rev-vdW-DF2 gives the overall deposition reaction Al(C2H5)3(g) + 12 Ti(CH3)Cl3(g) → Ti3Al(s) + 9 TiCl4(g) + 9 C2H2(g) + 33/2 H2(g) (remark: this method missed its lab check, putting depositions too far uphill) an electronic reaction energy of 26.97 eV, a reaction free energy with each gas at 1 bar (200 °C) of 11.97 eV, a reaction free energy with each gas at 1 bar (300 °C) of 9.52 eV and a reaction free energy with each gas at 1 bar (400 °C) of 7.04 eV.

DFT-r2SCAN gives niobium diffusion via vacancies in Ni2Al3 (#164) (occupying the Ni lattice site, associated with a missing Ni atom) a Bader charge of Nb (at the transition state) of -0.32 e, a magnetic moment of Nb (at the transition state) of 0 μB, a relaxation volume (at the transition state) of 13.3 Å³, a shortest Nb-Al distance (at the transition state) of 2.58 Å and a shortest Nb-Ni distance (at the transition state) of 2.64 Å.

DFT-PBEsol gives the band of the O-H stretch of hydrogen-bonded OH bonded to Si (the higher in wavenumber of 2 such; one mode per cell) at the reacting site before the step O-H* + SiMe3(OEt) → O-SiMe2(OEt)* + CH4 on a-SiO2 terminated by OH at an areal density of 4.1 nm⁻² (1.5 nm² per periodic cell) (remark: not checked against measurements; one small patch, and a learned potential made the glass; rough, from few k-points) an infrared intensity (per cell, summed over both in-plane directions) of 650 km/mol.

LAK ΔSCF on r2SCAN geometries predicts that a metal with a share of the trapped electrons at interstitial H (charge -1; with two electrons trapped on metals) in indium zinc oxide (amorphous, 1 In per 3 Zn) (remark: not checked against measurements; a learned potential made the glass; without the cell's charged background, about 0.2 eV higher per unit of positive charge; most sites may ionize in a larger cell; some sites include a lasting rearrangement of the glass; most sites are probably less stable than at charge +1) has a core-level Zn 2p binding-energy shift (relative to its element's mean in the defect-free film, mean over 20 sites where that is Zn) of -0.19 eV, a core-level Zn 2p binding-energy shift (relative to its element's mean in the defect-free film, lowest of 20 sites where that is Zn) of -0.75 eV and a core-level Zn 2p binding-energy shift (relative to its element's mean in the defect-free film, highest of 20 sites where that is Zn) of 0.38 eV.

collision theory for hard spheres 5 Å across gives the gas-phase ligand exchange MoF5 + TiCl4 → MoClF4 + TiCl3F (remark: not checked against measurements; no saddle was found, and the real rate may be far lower) a log10 of an upper bound on the rate constant in cm³ molecule⁻¹ s⁻¹ (100 °C, high-pressure limit) of -9.6, a log10 of an upper bound on the rate constant in cm³ molecule⁻¹ s⁻¹ (200 °C, high-pressure limit) of -9.6, a log10 of an upper bound on the rate constant in cm³ molecule⁻¹ s⁻¹ (300 °C, high-pressure limit) of -9.6 and a log10 of an upper bound on the rate constant in cm³ molecule⁻¹ s⁻¹ (400 °C, high-pressure limit) of -9.5.

DFT-HSE06 gives vanadium (V, which isn't a vacancy) on Zr's site in monoclinic ZrO2 (P21/c) (charge 0, spin 1/2, about C1 symmetry, nucleus: Zr with 7 O at 2.07 to 2.28 Å, 3.31 Å from the atom with the most spin) (remark: not checked against measurements) a quadrupole coupling eQVzz/h of ⁹¹Zr of -29.5 MHz and a field-gradient asymmetry η of 0.13.

r2SCAN ΔSCF on r2SCAN+rVV10 geometries gives a surface O atom (bonded to 2 Ga, and to B of the adsorbate; 0.9 Å above the adsorbate-free surface's top heavy atom) beside reacted B2H6 (split into B2H5 (on O) and H (on Ga)) on bare β-Ga2O3(010) (coverage 0.73 per nm²) (remark: its lab check passed, but had no case like this; the surface is metastable, as it has a lower form; other products may be lower) a core-level O 1s binding energy (from the vacuum level of the adsorbate-free surface, calibrated to one measured line) of 537.89 eV, a core-level O 1s binding-energy shift (relative to the substrate's own line) of 1.55 eV, an initial-state part of the O 1s shift (relative to the substrate's own line) of 1.14 eV and a final-state (screening) part of the O 1s shift (relative to the substrate's own line) of 0.41 eV.

RPBE on rescaled r2SCAN geometries gives Br trapped at a vacancy of Al in Ru2Al3 (#139) (energetically most favorable Al site) (remark: not checked against measurements; the small cell strains the interstitial, raising its energy) a log10 of the vacancies per host atom needed to trap half of the Br (100 °C) of -76.0, a log10 of the vacancies per host atom needed to trap half of the Br (400 °C) of -42.4 and a log10 of the vacancies per host atom needed to trap half of the Br (800 °C) of -26.9.

HSE06 on r2SCAN geometries predicts that an O atom (bonded to 2 In and 1 Ga; 2.89 Å from the defect) at an O vacancy (charge +2; the missing O was bonded to 1 In and 2 Ga; nearest metals Ga at 1.8 Å, In at 1.9 Å, Ga at 2.9 Å, Ga at 3.2 Å and In at 3.7 Å) in indium gallium oxide (amorphous, 1 In per 1 Ga) (remark: such values missed their lab check; a learned potential made the glass) has a quadrupole coupling C_Q of ¹⁷O of 5.68 MHz.

rev-vdW-DF2//r2SCAN+rVV10 gives the reaction H2 → H* + H* (dissociative adsorption) on clean (110) surface of RuO2 (in-plane supercell area 1.18 nm²) (remark: r2SCAN+rVV10 missed its lab check on barriers; its electronic state is in doubt; r2SCAN+rVV10's magnetism here may be an artefact) an activation barrier (from the adsorbed state) of 0.35 eV, a transition-state energy (relative to the separated reactants) of -0.16 eV and a reverse barrier of 0.79 eV.

DFT-r2SCAN gives a selenium atom occupying an oxygen lattice site in MgAl2O4 spinel (remark: this charge state isn't settled) a Bader charge of the Se atom (defect charge +3) of 0.16 e and a Bader charge of the Se atom (defect charge +2) of -0.42 e.

DFT-r2SCAN gives the recoil ejection of Cl from the surface of clean Ge(100)-p(2×2) buckled-dimer surface after addition of 4.7 HCl per nm² (outermost Cl atom with 1 Cl-Ge bond to the surface, recoil along the outward surface normal, 1.28 nm² cell, 0 K) (remark: this method missed its lab check on differences between elements' cohesive energies) a frozen-atom removal energy (to take neutral Cl far away with every atom frozen) of 3.69 eV.

DFT-HSE06 predicts that the complex formed by a scandium atom occupying a hafnium lattice site and an interstitial copper atom in monoclinic HfO2 (#14) (spin magnetic moments of 1 and 0 μB in charge states +1 and 0, respectively) (remark: such energies were too low in their lab check) has a vertical emission energy if radiative (electron capture at charge +1) of 1.49 eV and a vertical photoionization energy (electron release from charge 0) of 4.57 eV.

transition-state theory with Eckart tunneling on ωB97M-V//ωB97X-D3(BJ) gives the gas-phase oxidative addition NbCp(CO)3 + CH3OH → NbH(CH3O)Cp(CO)3 (remark: this method missed its lab check on rates; may be far slower at low pressure) a log10 of the reaction probability per collision (100 °C, high-pressure limit) of -11.0, a log10 of the reaction probability per collision (200 °C, high-pressure limit) of -9.9, a log10 of the reaction probability per collision (300 °C, high-pressure limit) of -9.2 and a log10 of the reaction probability per collision (400 °C, high-pressure limit) of -8.6.

r2SCAN+rVV10 gives the reaction Si-C + HCl → Si-Cl + H-C of one molecule with one Si-C bond in hydrogenated amorphous silicon carbide (SiC:H) with 42% H (modelled as Si40C44H60) (at one 1.9 Å bond picked for a low transition state, with the attacked Si bonded to 4 C, and the leaving C to 4 Si at angles of 84°, 104° and 136° to the bond) (remark: barely checked against measurements; the glass is a bond-switching model; probably about 0.2 eV too low, to judge by coupled cluster on molecules; the highest of 2 saddles) a transition-state energy (relative to the free gas and the empty glass) of 0.45 eV and an activation barrier (from the molecule's lowest state beside the bond) of 0.66 eV.

DFT-r2SCAN gives Si on C's site at the Si core of the Frank partial of vacancy type in SiC (P63mc) (4H polytype, Burgers vector 1/4[0001], line along ⟨11-20⟩, fault plane (0001), lowest core structure found, one defect per 12.3 Å of line) (remark: not checked against measurements) a transition level above the bulk valence band (+1/0, in the bulk) of 0.07 eV.

r2SCAN on r2SCAN+rVV10 geometries predicts that a C atom (bonded to 2 H, N and C; one of 4 alike) of intact adsorbed Hf(NEtMe)4 on Si(100)-(2×1) with every dimer capped by one OH and one H, the OH groups aligned on one side of the row (coverage = 0.42/nm2) (remark: the surface is metastable, as it has a lower form; at best metastable, as a reacted form is lower) has a Bader charge of C (ground state) of 0.39 e, a Bader charge of C (with the core hole, counting its charge) of -0.73 e, an adsorbate's gain of Bader electrons with the core hole (which overstates the charge transfer) of 0.09 and a range of the initial-state C 1s shifts over the like atoms (highest less lowest) of 0.25 eV.

TASK on r2SCAN geometries gives GaN:F (P6₃mc) with [F] = 6.1×10²⁰ cm⁻³ (1.39% of N sites) (q = 0 dopants in a periodic supercell, undoped-host r2SCAN lattice parameters, site symmetry Cs, scalar-relativistic) (remark: not checked against measurements) a calculated band gap of the undoped host of 2.982 eV.

binary-encounter-Bethe (BEB) theory on G0W0 levels//ωB97X-D3(BJ) predicts that gaseous Ga(OiPr) (name: isopropoxogallium) (remark: this method missed its lab check) has a peak total electron-impact ionization cross section of 13.8 Å².

DFT-PBEsol predicts that Mg migration along the N-terminated Rh(111)/TiN(111) coincidence interface (surface cell ratio 16:13, misorientation 13.9°, ε1 = -0.4% and ε2 = -0.4% in TiN) (remark: the same calculation in r2SCAN missed its lab check; an idealized interface) has an energy of the substitutional Mg above the most stable state of Mg there of 0.00 eV and an energy of the pair of substitutional Mg and a vacancy on Rh sites above the most stable state of Mg there of 0.68 eV.

r2SCAN+rVV10 gives the band of the rock of NH2 bonded to Si (mixed with the motion of the slab's own bonds; one mode per cell) at the reacting site before the step N-Hf(NH2)(NMe2)2* + NH3 → N-Hf(NH2)2(NMe2)* + HNMe2 (earlier: Hf(NMe2)4 binds at N-H and loses NMe2 as HNMe2, then NH3 replaces the grafted group's NMe2 with NH2, releasing HNMe2) on β-Si3N4(0001) (NH2: 6.0 nm⁻², NH: 6.0 nm⁻²) (1.5 nm² per periodic cell) (remark: such values missed their lab check in r2SCAN+rVV10) a harmonic wavenumber of 952 cm-1.

r2SCAN ΔSCF on r2SCAN+rVV10 geometries gives a surface Ta atom (bonded to 5 N, and to Cl of the adsorbate; 0.5 Å below the adsorbate-free surface's top heavy atom) beside adsorbed atomic Cl on bare cubic TaN(100), distorted (coverage 0.65 per nm²) (remark: its lab check passed, but had no case like this; the thin slab distorts; the surface is metastable, as it has a lower form; the slab is probably too thin, so it may be 0.4 eV off) a core-level Ta 4f7/2 binding-energy shift (relative to the substrate's own line) of 0.04 eV, an initial-state part of the Ta 4f7/2 shift (relative to the substrate's own line) of -0.07 eV and a final-state (screening) part of the Ta 4f7/2 shift (relative to the substrate's own line) of 0.11 eV.

r2SCAN+rVV10 predicts that polar orthorhombic (Pca21) HfO2 with La on 6.25% of the cation sites and V on 6.25% of the cation sites (zero stress, one Hf28La2V2O64 SQS supercell, coherent switching, oxygen moving across the cation planes, Pbcm pathway) has a volume per cation site (at the transition state) of 32.86 Å³ and a calculated band gap (at the transition state) of 1.9 eV.

LAK with a full core hole on r2SCAN geometries predicts that an O atom (neighbours Ga at 1.84 Å (which has 5 O), Ga at 1.84 Å (4 O)) in amorphous oxide with a metal composition of In:Ga:Zn = 2:3:1 (pristine, quenched model 7, 1 eV broadening, energies calibrated against the measured ZnO peak) (remark: not checked against measurements; a learned potential made the glass) has a peak cross-section of the O K-edge absorption (1st of 4 peaks) of 1.18 Mb, a peak cross-section of the O K-edge absorption (2nd of 4 peaks) of 0.81 Mb, a peak cross-section of the O K-edge absorption (3rd of 4 peaks) of 0.52 Mb and a peak cross-section of the O K-edge absorption (4th of 4 peaks) of 0.45 Mb.